Simulation summary

r2SCAN on r2SCAN+rVV10 geometries run on magnesium–oxygen vacancy pair (Mg on the Ti site) located at the 180° (100) domain boundary in tetragonal PbTiO3, clamped in a and b to SrTiO3, in the 0 charge state, at (0.5, 0.5, 0.5) and (0.5, 0.5, 0) of the paraelectric parent's unit cell, with 65 Å² of domain wall per defect (remark: not checked against measurements; the defect partly reverses its neighbours) finished: E_bind (defect–wall, positive when attractive) = 0.060 eV
ωB97M-V//r2SCAN+rVV10 run on glassy ZrF4, reaction Zr(acac)3* + F* + Sn(acac)2(g) → Zr(acac)4* + SnF(acac)(g) at a top Zr atom (originally bonded to 6 F), cell area 1.39 nm² (remark: not checked against measurements; a state may be metastable; crowded by its periodic images; one site of one small amorphous model) finished: ΔE of ligand uptake = 0.75 eV
transition-state theory on r2SCAN+rVV10 run on GeS2 glass, reaction Ge-S + NH3 → Ge-NH2 + H-S of one molecule with one Ge-S bond, at one Ge–S–Ge linkage of 89°, 2.42 Å breaking bond selected for a low-energy final state, target Ge bonded to 2 S, leaving S to 2 Ge (remark: not checked against measurements; a learned potential made the glass; the highest of 2 saddles; no tunnelling or back reaction) finished: log10 of the pre-exponential factor in s⁻¹ at 25 °C, including the zero-point contribution = 15.8, log₁₀ k (k in s⁻¹, from the reactant complex, 400 °C) = 7.8, log10 of the pre-exponential factor in s⁻¹ at 400 °C, including the zero-point contribution = 14.7, log₁₀ k (k in s⁻¹, from the reactant complex, 900 °C) = 10.5, log10 of the pre-exponential factor in s⁻¹ at 900 °C, including the zero-point contribution = 14.4
PBEsol on HSE06 geometries run on nitrided GeO2 on Ge(001), Ge dangling bond (backed by three Ge) with added F (charge 0; 0.7 Å into the Ge from the interface; nearest its centre are F at 0.9 Å, Ge at 0.9 Å and Ge at 2.6 Å) in a stack (remark: atoms' shifts narrowly missed their lab check; one small model of the interface) finished: Ge 2p ΔBE due to the defect (initial state, single atom, r = 3.5 Å from the defect centre) = -0.06 eV, N 1s ΔBE due to the defect (initial state, single atom, r = 3.7 Å from the defect centre) = 0.06 eV, Ge 2p ΔBE due to the defect (initial state, single atom, r = 3.7 Å from the defect centre) = 0.01 eV, O 1s ΔBE due to the defect (initial state, single atom, r = 3.8 Å from the defect centre) = 0.04 eV, Ge 2p ΔBE due to the defect (initial state, single atom, r = 3.8 Å from the defect centre) = 0.03 eV, O 1s ΔBE due to the defect (initial state, single atom, r = 4.0 Å from the defect centre) = 0.01 eV
HSE06 hybrid DFT run on O vacancy with added OH near the interface of nitrided SiO2 on the polar faces of 4H-SiC, 0.9 Å past interface 1 into nitrided amorphous SiO2 on the 4H-SiC(0001) Si face (remark: one site in one model; a metastable level; a lower structure may be missing; this method missed its lab check) finished: defect level (0/-1) above E_V of 4H-SiC = 2.87 eV
PBE0-D3(BJ)//ωB97X-D3(BJ) run on gas-phase oxidative addition Ru(CH3)Cp(CO) + Cl2 → Ru(CH3)CpCl2(CO) (remark: the same calculation in ωB97M-V missed its lab check on transition metals' reaction enthalpies) finished: enthalpy of reaction at 298 K = -255.5 kJ/mol
PBEsol ΔSCF on HSE06 geometries run on SiO2/GaN(1-100), Si atom (bonded to 1 H at 1.44 Å and 3 O at 1.59 to 1.60 Å; bonded to the added H; 1.9 Å into the amorphous SiO2 from the interface) at an N vacancy with added 2 H (charge 0; spin moment 1 μB; 0.3 Å into the amorphous SiO2 from the interface) in a stack (remark: atoms' shifts narrowly missed their lab check; one small model of the interface; atoms move off their sites; a lower structure may be missing; the frozen core made Si's shifts 12% too large in test molecules) finished: initial-state component of the Si 2p CLS vs. the same atom in the defect-free cell = -0.36 eV, final-state (screening) contribution to the Si 2p binding energy shift relative to the same atom in the defect-free structure = 0.09 eV
RPBE//r2SCAN+rVV10 run on α-cristobalite SiO2(101) with 4.9 single silanols per nm², reaction O-H* + SiCl4 + NH3 → O-SiCl3* + NH3·HCl (first ligand exchange), 1.63 nm² cell (remark: r2SCAN+rVV10 missed its lab check on barriers) finished: energy barrier relative to the adsorbed reactants = 0.58 eV, energy of the transition state with respect to the infinitely separated reactants = 0.43 eV, reverse activation energy relative to the adsorbed products = 1.06 eV
r2SCAN meta-GGA run on amorphous Ga-Zn oxide (Ga:Zn = 5:1), O atom (bonded to 3 Ga; 3.50 Å from the defect) at interstitial H (charge +1; as a hydroxyl; nearest metals Ga at 2.5 Å, Ga at 2.5 Å, Ga at 2.8 Å, Zn at 3.1 Å and Zn at 3.3 Å) (remark: not checked against measurements; a learned potential made the glass; without the cell's charged background, about 0.2 eV higher per unit of positive charge; with the core hole its sign may differ) finished: initial-state O 1s core-level binding energy shift relative to the O average in the defect-free film = 0.33 eV, O 1s binding energy shift in the initial-state approximation, relative to the same atom without the defect = 0.08 eV
r2SCAN+rVV10 run on tetragonal SrTiO3(001) (SrO termination), clean at the outset, after O→Cl exchange of 5.0 O per nm² with 2 Cl per O removed, removal of one surface atom as SrCl2(g), cell area 1.21 nm² (remark: not checked against measurements; a rebuilt layer, which a real surface needn't reach; an upper bound) finished: lowest removal energy found among the sites, with any ligands supplied by the surface = 3.28 eV
RPBE ΔSCF on r2SCAN+rVV10 geometries run on TiN(111) with NH adsorbed at 100% of the lattice positions that the next N atoms would occupy, O atom (bonded to Ti of the surface; accepting an H bond from N) of reacted O3 (split into HO2 (with H from the slab, on Ti) and O (on Ti)), 1.08 nm⁻² coverage (remark: its lab check passed, but had no case like this; an idealized termination; other products may be lower) finished: O 1s binding energy (referenced to the Fermi level, calibrated to one measured line) = 528.70 eV
DFT (PBEsol) run on amorphous InGaZnO4 with 6.9 OH/nm², band of the antisymmetric C-H stretch of CH3 bonded to C (4 modes per cell) at the reacting site before the step O-H* + O-SiH2(NEt2)* → (O)2SiH2* + HNEt2 (earlier: SiH2(NEt2)2 binds at O-H and loses NEt2 as HNEt2), simulation cell of 1.2 nm² (remark: such values missed their lab check in r2SCAN+rVV10; one small patch, and a learned potential made the glass) finished: intensity-weighted band centre (harmonic) = 3032 cm⁻¹
LAK + Landauer transport run on Ru at the Σ11 (332)[1-10] symmetric tilt grain boundary in bcc Mo, substituting for Mo, 1.07 solute atoms per nm² (remark: the same calculation in r2SCAN missed its lab check on pure metals' clean boundaries; may not be converged) finished: increase in resistance-area product over the clean boundary = -0.038 fΩ m², specific resistance = 0.919 fΩ m², mean electron reflectivity = 51.5 %, ballistic Landauer conductance per unit area = 0.5607 ×10¹⁵ S/m²
B2GP-PLYP-D3(BJ)//ωB97X-D3(BJ) run on gas-phase dissociative electron attachment e⁻ + MgCl(NEtMe) → Mg(NEtMe)⁻ + Cl (remark: not checked against measurements) finished: thermochemical onset at 0 K = 3.78 eV
DFT-LDA run on Sc/Mo co-doped tetragonal HfO2 (P42/nmc) with 6.25% Sc and 3.12% Mo on the cation sites, zero external stress, random alloy modelled by one Hf29Sc2MoO64 SQS (remark: not checked against measurements) finished: calculated band gap E_g (counting any defect levels) = 2.27 eV
r2SCAN meta-GGA run on C diffusion along the Σ19 (331)[1-10] symmetric tilt grain boundary in fcc Cu (remark: this method missed its lab check) finished: activation energy Q for diffusion parallel to [1-10], incl. any defect formation = 0.39 eV, activation energy Q for diffusion parallel to [11-6], incl. any defect formation = 1.54 eV, activation energy in the easiest direction minus the bulk value = -0.76 eV, difference between grain-boundary and bulk activation energies plus segregation energy (lowest-barrier direction) = -1.71 eV
r2SCAN-D4/SMD//B3LYP-D4 with 12 explicit outer waters run on deprotonation of [Sr(C3H2O4)(H2O)7] in water to give [Sr(C3H2O4)(OH)(H2O)5]⁻, H2O and H⁺, ligand, in any protonation state: malonate (remark: the same calculation in ωB97M-V/SMD missed its lab check; the method's mean absolute error on like measurements is 2.6 log units) finished: −log₁₀ K_a (T = 25 °C) = 11.6
LC-ωPBE-D3(BJ)/SMD//B3LYP-D4 run on breaking of the Ge-O bond in a cluster model of GeO, Ge(OH)-OGeOH, on reaction with HCl in the aqueous phase, 3 additional explicit water molecules, 1 M preassociated etchant, alternative associative pathway, not the lowest path found (remark: this method missed its lab check; rough, as a constrained structure stands in for a saddle) finished: Gibbs free energy barrier at 25 °C (largest rise from the reactants or any preceding minimum) = 25.5 kJ/mol
DFT-LDA run on monoclinic (P21/c) Hf0.25Zr0.75O2 with Ga on 6.25% of the cation sites and compensating vacancies on 1.56% of the O sites, stress-free, one quasi-random Zr23Hf7Ga2O63 cell (remark: not checked against measurements) finished: shortest axis of the pseudocubic unit cell = 5.077 Å, pseudocubic lattice parameter b_pc, with a_pc ≤ b_pc ≤ c_pc = 5.139 Å, longest pseudocubic axis = 5.242 Å
r2SCAN+rVV10 run on Janus monolayer PbGeSe2 of SnS type with Ge–Se in the top sublayer and Pb–Se in the bottom sublayer, uniform P reversal with clamped lattice, s the all-atom path length (remark: not checked against measurements) finished: metal-atom polar displacement along the armchair axis (s = 0.11 Å) = 0.33 Å, metal-atom polar displacement along the armchair axis (s = 0.23 Å) = 0.25 Å, metal-atom polar displacement along the armchair axis (s = 0.34 Å) = 0.17 Å, metal-atom polar displacement along the armchair axis (s = 0.47 Å) = 0.08 Å, metal-atom polar displacement along the armchair axis (s = 0.57 Å) = 0.00 Å, metal-atom polar displacement along the armchair axis (s = 0.71 Å) = -0.11 Å
LAK on r2SCAN geometries run on In-Ga-O in the amorphous phase (In:Ga at. ratio 2:1), O atom (bonded to 2 In and 2 Ga; 3.35 Å from the defect) at an O vacancy (charge +2; the missing O was bonded to 2 In and 1 Ga; nearest metals Ga at 2.6 Å, In at 2.6 Å, In at 2.8 Å, In at 3.2 Å and In at 3.4 Å) (remark: such values missed their lab check; a learned potential made the glass; includes a lasting rearrangement of the glass) finished: ¹⁷O quadrupole coupling C_Q (eQV_zz/h) = 2.52 MHz
r2SCAN meta-GGA run on tungsten carbide (space group P-6m2), one He atom captured by the C monovacancy, He coordinated by 4 W and 1 C (remark: rough, from a coarse k-mesh) finished: defect relaxation volume = 2.4 Å^3
HSE06 on r2SCAN geometries run on In-Ga-O in the amorphous phase (In:Ga at. ratio 1:5), metal with the most spin at an O vacancy holding one H (charge 0; with one electron trapped on metals) (remark: not checked against measurements; a learned potential made the glass; this method's Ga and In couplings were 30 to 70% too small in two measured radicals; the isotropic part lacks core polarization; such forms are almost never the stable ones; some sites may ionize in a larger cell; some sites aren't minima in HSE06; some sites have a separate and much higher structure than the next lower charge's) finished: mean ¹¹⁵In Fermi-contact coupling over 8 sites that are In = 4544 MHz, isotropic ¹¹⁵In HFCC (minimum over 8 sites with In as that atom) = 2849 MHz, isotropic part of the ¹¹⁵In hyperfine tensor (highest across 8 sites where the atom concerned is In) = 6785 MHz, A_iso of ¹¹⁵In, 1σ scatter over 8 sites where that is In = 1421 MHz
binary-encounter-Bethe (BEB) theory on G0W0 levels//ωB97X-D3(BJ) run on gaseous FeF3, name: iron trifluoride (remark: not checked against measurements) finished: peak electron-impact total ionization cross section (TICS) = 6.81 Å², electron kinetic energy at the ionisation cross-section peak (E_peak) = 122 eV